| compound | system | functional | remark | result |
|---|---|---|---|---|
| β-Si3N4(0001) with 6.0 NH2 and 6.0 NH per nm² | etch step (*N)2(*NH)Si(NH2) + HF(g) + NH3(g) → (*N)(*NH)SiF(NH2) + *NH + NH3(g) (HF breaking the Si-N back bond (to *N), with NH3 as the proton's relay), 1.50 nm² cell | ωB97M-V//r2SCAN+rVV10 | not checked against measurements; a better way to the gas may need less | desorption energy of the gaseous reaction product 0.31 eV |
| α-cristobalite SiO₂(101) with a single-silanol density of 4.9 nm⁻² | reaction O-GaMe2* + AcOH → O-GaMe(OAc)* + CH4 (co-reactant's ligand exchange; following O-H* + GaMe3 → O-GaMe2* + CH4; the grafted Ga is bonded to one O and one OH of the surface), A_cell = 1.63 nm² | RPBE//r2SCAN+rVV10 | not checked against measurements; includes a rearrangement after desorption | ΔE for desorption of the volatile product -0.48 eV |
| Cl-saturated Si(001)-(2×1) surface | reaction P(SiH3)3(g) + Cl* → P(SiH3)2* + SiH3Cl(g) (exchange with a surface group; the two bonds swap partners) at a surface Si atom, A_cell = 2.36 nm² | RPBE//r2SCAN+rVV10 | not checked against measurements; includes a rearrangement after desorption | ΔE for desorption of the volatile product -1.54 eV |